Simulation summary

crystal  functional  remark  result
gas-phase reaction Ru(EtCp)Et(CO)2 + NH3 → RuEt(NH2)(CO)2 + EtCpH  PBE0-D3(BJ)  not checked against measurements  enthalpy of reaction at 298 K 197.2 kJ mol⁻¹; ΔrS(298 K, 1 bar) 48 J/(mol K)
neutral Cl loss channel in DEA to gaseous GaCl3(CO) leaving GaCl2(CO)⁻ as a loosely bound complex  B2GP-PLYP-D3(BJ)//ωB97X-D3(BJ)  not checked against measurements  0 K thermochemical threshold energy 1.30 eV